Calculated properties

G0W0@ωB97X-D3(BJ)//ωB97X-D3(BJ) predicts that gaseous OsO2Cl2 (name: dichlorodioxoosmium) (remark: not checked against measurements) has an ionization energy of occupied level 13, counted from the highest, degenerate levels grouped of 25.7 eV, an ionization energy of occupied level 14, counted from the highest, degenerate levels grouped of 30.1 eV and an ionization energy of occupied level 15, counted from the highest, degenerate levels grouped of 31.0 eV. HSE06 (partly with r2SCAN force constants) + T-matrix and Boltzmann transport gives a Cr substitutional on Zn in wurtzite ZnO (charge +1, 3 unpaired electrons, no free-carrier scattering, 1e20 defects/cm³) (remark: the same calculation in r2SCAN missed its lab check on dopants that give free carriers; the defect's scattering is probably a little low; leaves out scattering by the defect's spin or reorientation) a mean phonon relaxation rate due to defect scattering at 1.5 THz of 8.8 ns⁻¹, a mean phonon relaxation rate due to defect scattering at 2 THz of 30 ns⁻¹, a mean phonon relaxation rate due to defect scattering at 3 THz of 29 ns⁻¹ and a mean phonon relaxation rate due to defect scattering at 4 THz of 19 ns⁻¹. hybrid DFT (HSE06) gives an N vacancy near the interface of pseudomorphic Al0.5Ga0.5N on GaN(0001) (4.2 Å into the GaN from interface 1, the Ga face, (0001), of GaN against Al0.5Ga0.5N, at a site bonded to 4 Ga) (remark: one site in one model; this method missed its lab check) a Hubbard U of the defect level, U_eff, with q = +2 as the middle charge state of -0.09 eV, a Hubbard U of the defect level, U_eff, with q = +1 as the middle charge state of 2.68 eV and a Hubbard U of the defect level, U_eff, with q = 0 as the middle charge state of 0.06 eV. DD-r2SCAN gives a Sc substitutional on Si next to a Si-on-C antisite in 4H-SiC (in its lowest form at each charge) (remark: not checked against measurements) a relaxation volume of the defect with charge 0 of 23.1 Å3, a rate of change of formation energy with (001) in-plane biaxial tensile strain at charge 0 of -856 meV/% and a formation energy change per unit tensile strain under [100] uniaxial stress, defect charge 0 of -341 meV/%. harmonic transition-state theory on RPBE//rev-vdW-DF2 gives the reaction SiH3N(CH3)2* → N(CH3)2* + SiH3* on Si-terminated IrSi(011) (axes b < a < c) precovered with 2.5 CH2CHCH2 per nm² (1.57 nm² cell) (remark: the layer rearranges into a higher form than its reference, and a lower one may exist; it may split as it lands; the path may rise further; only an estimate, as no saddle converged; may be too fast, as any rise to the separated fragments isn't counted; the reactant is unbound in this method, so this means little) a 200 °C forward rate constant, log10(k/s⁻¹) of 9.6, a 300 °C forward rate constant, log10(k/s⁻¹) of 10.1 and a 400 °C forward rate constant, log10(k/s⁻¹) of 10.5. PBEsol on HSE06 geometries gives an As substitutional on N next to an As substitutional on N in wurtzite GaN (charge +1, spin 1/2, about Cs symmetry, nucleus: Ga with 3 N at 1.92 Å and 1 As at 2.34 Å, 2.34 Å from the atom with the most spin, mean of 2 alike) (remark: the isotropic part lacks core polarization) a ⁶⁹Ga isotropic hyperfine coupling of 115 MHz and a dipolar hyperfine coupling T(⁶⁹Ga) (A∥ = A_iso + 2T) of 24.5 MHz. r2SCAN+rVV10 predicts that the polar Pca2₁ phase of Hf0.25Zr0.75O2 with 6.25 cat.% Sr and compensating vacancies on 3.12% of O sites (stress-free, one quasi-random Zr23Hf7Sr2O62 cell, uniform polarization reversal with oxygen crossing the cation planes, through Pbcm) (remark: this method missed its lab check; real films switch at far lower fields) has a forward intrinsic coercive field (maximum-slope estimate from the switching path) of 16.2 MV/cm and a homogeneous-switching coercive field from the path's steepest slope, backward of 16.2 MV/cm. DFT (LDA) predicts that Hf0.5Zr0.5O2 with the monoclinic P21/c structure and dual cation substitution by Ga (6.25%) and P (6.25%) (stress-free, one quasi-random Hf14Zr14Ga2P2O64 cell) has a mean static relative permittivity at constant strain of 18.6, a minimum principal static dielectric constant (clamped, constant strain) of 15.9, a middle principal static relative permittivity at fixed strain of 19.2 and a maximum principal value of the clamped static dielectric tensor (constant strain) of 20.7.